DD-PBE0 on HSE06 geometries run on monoclinic HfO2 (P2_1/c, no. 14), substitutional silicon on the hafnium site complexed with substitutional silicon on the hafnium site, charge -1, spin 1/2, about C1 symmetry, nucleus: O with 1 Si at 1.67 Å and 2 Hf at 2.12 to 2.19 Å, 1.67 Å from the atom with the most spin (remark: this charge is never the stable one) finished: ¹⁷O A_iso = -52.4 MHz, ¹⁷O dipolar hyperfine coupling T (A∥ = a_iso + 2T) = -7.65 MHz, ¹⁷O C_Q = -3.49 MHz, Voronoi atomic spin population ρ = 0.046 electrons
hybrid DFT (HSE06) run on rutile GeO2 (P42/mnm), Fe on Ge's site, charge +1, spin 3/2, about D2h symmetry, nucleus: O with 3 Ge at 1.87 to 1.90 Å, 3.44 Å from the atom with the most spin, mean of 4 alike finished: ¹⁷O A_iso = -1.70 MHz, ¹⁷O dipolar hyperfine coupling T (A∥ = a_iso + 2T) = -0.56 MHz, ¹⁷O C_Q = 8.06 MHz, η_Q = 0.14, Voronoi atomic spin population ρ = 0.008 electrons, net s-electron spin within the atom's projector augmented-wave sphere = 0.001 electrons